the reaction Ru(dmbd)(CO)3* + O* → Ru(CH3C(CH)C(CH2)CH3)(CO)3* + OH* on Ru(0001) precovered with 7.5 O per nm² (1.59 nm² cell, dmbd: 2,3-dimethylbutadiene) was studied in rev-vdW-DF2, where its C-H distance in the transition state (breaking bond) equals 1.35 Å, its H-O distance in the transition state (forming bond) equals 1.29 Å, its magnitude of the transition state's imaginary frequency (rigid slab) equals 1378 cm-1, its net Bader charge on the adsorbate in the transition state equals -1.15 e and its zero-point correction to the forward barrier equals -0.14 eV.
Within rev-vdW-DF2, CH3O* → HCHO* + H* on Rh(211) is found to have a C-H distance in the transition state (breaking bond) of 1.45 Å, a magnitude of the transition state's imaginary frequency (rigid slab) of 791 cm-1, a net Bader charge on the adsorbate in the transition state of -0.34 e and a zero-point correction to the forward barrier of -0.19 eV.
Within rev-vdW-DF2, the reaction CH3C(C)O* + O* → CH2C(C)O* + OH* on the Mo(321) surface is found to have a C-H distance in the transition state (breaking bond) of 1.52 Å, a H-O distance in the transition state (forming bond) of 1.17 Å, a magnitude of the transition state's imaginary frequency (rigid slab) of 1218 cm-1, a net Bader charge on the adsorbate in the transition state of -2.22 e and a zero-point correction to the forward barrier of -0.13 eV.